clean (2 × 1) Si(001) surface, band of the antisymmetric Si-H stretch of SiH2 bonded to Ge and Si (mixed with the Si-H stretch of SiH2 bonded to Si; one mode per cell) at the reacting site after the step Si2H6(g) → Si2H5* + H* (at the two atoms of one dimer (bare Si and bare Ge)), computational cell 2.4 nm² in area / GGA-PBEsol (remark: the product may have lower forms) / harmonic wavenumber: 2147 cm-1
zinc-blende SiGe, vanadium interstitial, chemically ordered alloy, total spin moment of 2 μ_B in the +1 charge state and 1 μ_B in the 0 charge state, with the +1 state in a metastable geometry / HSE (remark: a lower electronic state was found; the spin is unsure; the carrier changes its orbital on the way; such barriers missed their lab check, and real ones can be far lower) / Marcus capture barrier (electron capture at charge +1): 0.01 eV / Marcus capture barrier (hole capture at charge 0): 1.50 eV
TS2 for Si–O cleavage in Si(OSiH3)2F-OSiH3 (SiO2 cluster model) by HF + H3O⁺ in water, 3 further explicit waters, etchant at 1 mol/L, its parts already together, associative path; at this point: H transfer / ωB97M-V/SMD//B3LYP-D4 / Si-O Wiberg bond order (bond to the leaving group): 0.48 / intrinsic atomic orbital charge on the central Si: 1.95 e / intrinsic atomic orbital charge on the leaving O: -0.93 e
gaseous MoCl2(OEt), name: dichloro(ethoxo)molybdenum / PBE0-D3(BJ)//ωB97X-D3(BJ) (remark: not checked against measurements) / vertical ionization energy: 8.49 eV / adiabatic ionization energy: 7.85 eV / vertical electron affinity: 0.80 eV / adiabatic electron affinity: 1.62 eV / anion vertical detachment energy: 2.60 eV
polar orthorhombic (Pca2_1) ZrO2, La on 6.25% of cation sites, Ge on 3.12% of cation sites, compensating O vacancies on 1.56% of O sites, zero pressure, one Zr29La2GeO63 SQS / GGA-PBEsol / mean static permittivity (at fixed strain): 29.9 / static permittivity along the long axis a (at fixed strain): 25.6 / static permittivity along b (at fixed strain): 30.6 / static permittivity along the polar axis c (at fixed strain): 33.6
β-Si3N4(0001) with 6.0 NH2 and 6.0 NH per nm², band of the rock of NH2 bonded to Si (one mode per cell) at the reacting site before the step N-H* + SiH3(NiPr2) → N-SiH3* + HNiPr2, 1.5 nm² cell / rev-vdW-DF2 (remark: such values missed their lab check in r2SCAN+rVV10; less sure, as it couples to atoms that were held) / harmonic wavenumber: 841 cm-1
the gas-phase dissociation TiF2(OH)⁺ → TiF2⁺ + OH / ωB97M-V//ωB97X-D3(BJ) (remark: not checked against measurements) / dissociation energy at 0 K: 4.25 eV
rearrangement of adsorbed Ta(NH)Cl4 to adsorbed Ta(HCl)NCl3 on the N-terminated (10-11) surface of ε-TaN / RPBE//rev-vdW-DF2 (remark: this method puts whole depositions too far uphill; a bond is so stretched that an adsorbate may be little more than its pieces) / reaction energy (each species adsorbed separately): 0.94 eV
Ga3≡N• dangling bond near the SiO2/polar GaN interfaces, 1.0 Å into the GaN from interface 2, the N face, (000-1), of GaN against SiO2, total charge 0, reaction: among the atoms of N-H + H′2, a step that breaks H-H and forms N-H and Si-H / RPBE (remark: one path at one site in one model; not checked against measurements) / energy of the initial state relative to the neutral passivated site alone and H2 in the gas: 1.76 eV / energy of the final state relative to the neutral passivated site alone and H2 in the gas: 1.99 eV
polar orthorhombic (Pca21) ZrO2 with La on 3.12% of the cation sites, Al on 3.12% of the cation sites and compensating vacancies on 1.56% of the O sites, stress-free, one quasi-random Zr30LaAlO63 cell, single domain, axis 1 the long one and 3 along the polarization as counted from fluorite / r2SCAN+rVV10 / clamped-ion piezoelectric constant e33: 0.56 C/m² / internal-strain part of the piezoelectric constant e33: -2.37 C/m² / clamped-ion elastic constant C33: 404 GPa
polar orthorhombic (Pca21) ZrO2 with Sm on 6.25% of the cation sites and compensating vacancies on 1.56% of the O sites, 0 GPa, Zr30Sm2O63 quasirandom supercell, single configuration, single domain, 1-axis on the long axis, 3-axis on the polarization vector as defined from cubic fluorite / LDA (remark: not checked against measurements) / piezoelectric constant d33: -4.1 pm/V / piezoelectric constant d31: 0.5 pm/V / piezoelectric constant d32: -3.4 pm/V / piezoelectric constant d15: -1.4 pm/V / piezoelectric constant d24: 9.6 pm/V / piezoelectric constant d33,f of a clamped film (along c): -5.09 pm/V
monoclinic β-Ga2O3 (C2/m) with 2.5% of the Ga atoms replaced by Zr (9.5×10²⁰ cm⁻³), neutral dopant in a periodic supercell, site coordinated by 6 O, undoped r2SCAN lattice parameters, without SOC / r²SCAN (remark: not checked against measurements) / band velocity relative to the undoped band's (corrected for the array's band folding, at the Fermi surface): 0.97 / spectral weight kept by the unfolded band (at the Fermi surface): 96 % / share of the band on Zr (at the Fermi surface): 1.4 % / share of the band on the replaced atom before doping (at the Fermi surface): 1.3 %
CHCC* → CH* + C2* on Si-terminated CoSi2(111) / RPBE//rev-vdW-DF2 / activation barrier from the adsorbed reactant: 1.28 eV
freestanding (011)-oriented monoclinic Hf0.5Zr0.5O2 (P21/c) thin film with a thickness of 12 cation layers, alternately stacked hafnium and zirconium planes, uncoated / one-shot HSE06 on r2SCAN+rVV10 orbitals and geometries (remark: not checked against measurements; the k-mesh can miss a band edge) / ionisation energy (mean of both faces): 7.04 eV / electron affinity (mean of both faces): 1.65 eV / computed band gap (counting any surface states): 5.39 eV
clean tungsten (110) surface, full inhibitor layer of (diethylamino)trimethylsilane (bound by SiMe3(NEt2) → SiC7H18N* + ½ H2), in-plane cell area 1.48 nm², areal density of 2.0 molecules/nm² / RPBE//r2SCAN+rVV10 (remark: r2SCAN+rVV10 missed its lab check on layers' densities and losses) / mean reaction energy per molecule: 1.24 eV / reaction energy of putting back the most weakly held molecule: 1.50 eV
a single Ta adatom on bare InP(110), including any reaction with the surface / rev-vdW-DF2 (remark: the same calculation in r2SCAN+rVV10 missed its lab check; it reacts with the surface, and a lower structure may well be missing) / binding energy against the free atom (positive if bound): 6.00 eV